amorphous InGaZnO4, In atom (bonded to 5 O; 2.11 Å from the defect) at an O vacancy (charge +2; the missing O was bonded to 2 In and 1 Zn; nearest metals In at 2.0 Å, In at 2.1 Å, Zn at 2.8 Å, Zn at 3.5 Å and Ga at 3.6 Å) / HSE06 on r²SCAN geometries (remark: such values missed their lab check, which had only other elements; a learned potential made the glass; includes a lasting rearrangement of the glass) / ¹¹⁵In C_Q: 281 MHz